orthorhombic Ge3Y2 in Immm, No. 71, (001) surface, 4.2 Å thick film | DFT (LDA) (remark: doubtful: it includes the strain energy of another functional's geometry) | surface energy: 1.85 J/m²
trigonal AgBi2Pt in P-3m1, No. 164, (10-10) surface, 7.7 Å thick film | PET-OMat-S (machine-learned potential) | surface energy: 0.46 J/m²
RuCo3 in P-3m1, (10-10) surface, 6.7 Å film | DFT-r2SCAN | surface energy: 2.26 J/m²
trigonal GaInNi4Zr2 in P-3m1, No. 164, (10-10) surface, 3.6 Å thick film | DFT-PBEsol | surface energy: 2.44 J/m²
tetragonal PtSe4Y5 in I4/mmm, No. 139, (100) surface, 8.0 Å thick film | DFT-r2SCAN | surface energy: 1.10 J/m²
tetragonal Mo4Nb5 in I4/mmm, No. 139, (101) surface, 12.1 Å thick film | HSE03 (remark: doubtful: it includes the strain energy of another functional's geometry) | surface energy: 3.01 J/m²
trigonal N2TiW in P3m1, No. 156, (11-20) surface, 7.6 Å thick film | DFT-HSE06 (remark: doubtful: it includes the strain energy of another functional's geometry) | surface energy: 1.08 J/m²
orthorhombic MoN3Y in Ama2, No. 40, (100) surface, 5.6 Å thick film | DFT-r2SCAN | surface energy: 1.45 J/m²
trigonal Cu3NiSi2Sr2 in P3m1, No. 156, (11-20) surface, 4.1 Å thick film | MACE-MPA-0 (machine-learned potential) | surface energy: 0.99 J/m²
NbPtSi in Pnma, (001) surface, 7.4 Å film | DFT (LDA) (remark: doubtful: it includes the strain energy of another functional's geometry) | surface energy: 2.70 J/m²
tetragonal Ag2Nb3 in I4/mmm, No. 139, (110) surface, 4.7 Å thick film | r2SCAN+D3(BJ) | surface energy: 2.09 J/m²
orthorhombic SiY3 in Pnma, No. 62, (010) surface, 13.6 Å thick film | DFT-PBEsol | surface energy: 1.20 J/m²